Computed values

compound  space group  system  functional  remark  result
orthorhombic Zr3B4  Immm, orthorhombic  -  DFT-r2SCAN  the magnetic order is undecided  highest magnetic moment on any atom 0.04 μ_B; Js 0.03 T; Fermi-level spin polarization magnitude 29 %; min(E_non-FM) − EFM 0.0 meV per magnetic atom
orthorhombic Nd2Ga2Ge  Cmcm, orthorhombic  -  r2SCAN, from the optical spectrum  -  Drude plasma energy ħω_p 2.72 eV
hexagonal LuCuO2  P6_3/mmc, hexagonal  -  DFT-r2SCAN  -  crystallographic density Dx 7.76 g cm⁻³; formation energy with respect to competing phases 31 meV atom⁻¹; atomisation energy per atom 6.05 eV atom⁻¹
monoclinic Sr3Al2Ge4  C2/m, monoclinic  (100) surface  DFT-r2SCAN  -  surface energy σ 0.7 J/m2
orthorhombic Li2Sm2Si3  Cmcm, orthorhombic  (111) surface  DFT-r2SCAN  -  surface energy σ 1.2 J/m2
orthorhombic Y2Te2Se  Immm, orthorhombic  -  HSE06+D3  -  mean atomic volume 31 Å3/atom
triclinic CaFeV(P2O7)2  P1, triclinic  -  DFT-HSE06  without scattering by spins, k-mesh untested  lattice thermal conductivity κa at 300 K (Boltzmann transport, HSE06 hybrid functional) 4.06 W/(m·K); phononic thermal conductivity κph parallel to the crystallographic b axis at 300 K from the BTE at the HSE06 level 3.70 W/(m·K); lattice part of the thermal conductivity parallel to c at 300 K (Boltzmann transport theory, HSE06 hybrid DFT) 2.47 W/(m·K); mean lattice contribution to the thermal conductivity at 300 K with all elements monoisotopic (Boltzmann equation, HSE06) 3.37 W/(m·K); HSE06 BTE lattice thermal conductivity κL in the best-conducting direction at 300 K 4.11 W/(m·K)
ScRu4Sn3  Im-3m  -  DFT-r2SCAN  -  bulk modulus B0 196 GPa
cubic ZrRh3B  Pm-3m, cubic  (110) surface  DFT-r2SCAN  -  surface energy σ 2.3 J/m2
tetragonal MgHg4Te5  I-4, tetragonal  -  DFT-r2SCAN  -  bulk modulus B0 39 GPa
tetragonal Ta4Mo  I4/m, tetragonal  -  DFT-r2SCAN  -  formation energy from the elements -0.1 eV atom⁻¹
tetragonal CoNiSi4  P4/mmm, tetragonal  (101) surface, no spin  DFT-r2SCAN  -  surface energy σ 1.5 J/m2